DFT (LDA) predicts that L12 Ir3Sc has a density of states within about 0.2 eV of the Fermi energy of 0.989 states/eV per atom, a mean carrier speed at the Fermi energy of 4.176 10⁵ m/s, a VRH shear modulus G of 135.7 GPa, a Young's modulus (Voigt–Reuss–Hill average) of 351.9 GPa, an elastic constant C11 of 394.5 GPa and an elastic constant C12 of 236.3 GPa.